r2SCAN predicts that Pt$_{3}$Y$_{2}$Zn (P6$_{3}$/mmc, hexagonal) has an elastic constant (C11) of 267 GPa, an elastic constant (C12) of 81.9 GPa, an elastic constant (C13) of 97.2 GPa, an elastic constant (C33) of 261 GPa and an elastic constant (C44) of 39.8 GPa.
r2SCAN gives Sc2Pd3Au2 (C2/m) an elastic constant (C46) of 0.2 GPa.
r2SCAN+rVV10 predicts that InSb$_{3}$Se$_{6}$ (P2$_{1}$/m, monoclinic) has an elastic constant (C11) of 50.0 GPa, an elastic constant (C12) of 11.2 GPa, an elastic constant (C13) of 12.5 GPa, an elastic constant (C22) of 80.4 GPa, an elastic constant (C23) of 24.3 GPa and an elastic constant (C33) of 33.3 GPa.
r2SCAN+rVV10 predicts that GeLiTe$_{2}$ (P-1, triclinic) has an elastic constant (C45) of 1.0 GPa, an elastic constant (C46) of -1.8 GPa and an elastic constant (C56) of -1.6 GPa.